Simulation summary

thermal atomic layer deposition of rhodium on Rh(211) from alternating pulses of Rh(EtCp)(cod) and O3, doses: 10 Pa for 2 s then 100 Pa for 10 s, with 5 s purges, cod: 1,5-cyclooctadiene; a mean-field microkinetic model on RPBE//rev-vdW-DF2 (worse than guessing on published processes) (remark: this model missed its lab check; depends on steps whose barriers are unknown; every site acts as a step edge in the model; the precursor already loosens a ligand as it lands; the model has no sink for the precursor's carbon, so any that stays limits growth; crowding rests on a rough rule; saturation is unsure, as dense layers rebuild the surface; no growth of Rh, with solid RhO2 favoured; that may be false, as this functional puts deposition too far uphill); net areal density of Rh atoms added per cycle at 100 °C: 0.012 atoms/nm²; net areal density of Rh atoms added per cycle at 200 °C: 0.00 atoms/nm²; net areal density of Rh atoms added per cycle at 300 °C: 0.00 atoms/nm²